Simulation summary

[HSE] AlBNP (space group P3m1), under 15 GPa: calculated band gap = 1.87 eV
[SOGGA] Au2Cu3In (space group P-6m2): volume = 15.2 Å³/atom
[LDA] Ba2Ag8ZnHg (space group P-6m2): density of states within about 0.4 eV of the Fermi level = 0.417 states/eV per atom
[GGA-PBEsol] Hf2Si3C5 (space group Imm2): shear modulus (Hill average) = 130.3 GPa, Young's modulus (Hill average) = 322.3 GPa, Poisson's ratio (Hill average) = 0.236, longitudinal speed of sound in a polycrystal = 7.105 km/s, transverse speed of sound in a polycrystal = 4.174 km/s, elastic Debye temperature = 617.0 K